We ran ωB97X-D3(BJ) on the gas-phase reaction Al(CH3)3 + SiF(OSiH3)3 → Al(CH3)2F + Si(CH3)(OSiH3)3 (second reactant: a molecular model of a fluoride; surface modeled: silica) and found that its Al–C interatomic distance for the bond that reacts in the first reactant is 1.96 angstrom, its Mayer bond order in reactant 1 of the Al–C bond involved in the reaction is 1.05, its Al Hirshfeld charge (first reactant) is 0.59 e, its Si–F bond length (reacting bond, second reactant) is 1.58 angstrom, its Mayer bond order (MBO) of the reactive Si–F bond in the second reactant is 1.22 and its Hirshfeld charge of the reacting Si atom in the second reactant is 0.63 e.
We ran r2SCAN on a Zn atom (bonded to 4 O; 2.40 Å from the defect) at interstitial H (charge +1; as a hydroxyl; nearest metals Zn at 2.3 Å, Zn at 2.4 Å, Zn at 2.4 Å, In at 2.5 Å and Zn at 2.6 Å) in amorphous 1:1:4 indium-gallium-zinc oxide (remark: not checked against measurements; a learned potential made the glass; includes a lasting rearrangement of the glass; without the cell's charged background, about 0.2 eV higher per unit of positive charge; with the core hole its sign may differ) and found that its initial-state zinc 1s core-electron binding energy minus its mean value in the film without defects is 0.17 eV and its defect-induced initial-state shift in the Zn 1s binding energy of the same atom is 0.14 eV.
We ran PBE0-D3(BJ)/SMD//B3LYP-D4 on the aqueous cleavage of the Si-O bond of Si(OH)3-OGa(OH)2(H2O) (a cluster model of a silicate of Ga) by water (3 further explicit waters, in pure water, an alternative to the lowest path found, associative path) (remark: this method missed its lab check; the metal has fewer neighbors than in many solids, so may react far more easily than its film; the metal may hold too few waters; forms with a further bridge, which can be much lower, were left out) and found that its largest free energy barrier at 25 °C measured from the reactants or any preceding minimum is 78.4 kJ/mol.
We ran ωB97M-V//ωB97X-D3(BJ) on gaseous SnHCl2 (name: dichlorohydridotin) and found that its Sn 5p character of the excess-electron orbital in the relaxed anion is 38 %, its Sn 5s character of the excess-electron orbital in the relaxed anion is 24 %, its Cl 3p character of the excess-electron orbital in the relaxed anion is 21 %, its H 1s character of the excess-electron orbital in the relaxed anion is 15 % and its RMS radius of the excess-electron orbital in the relaxed anion is 2.0 angstrom.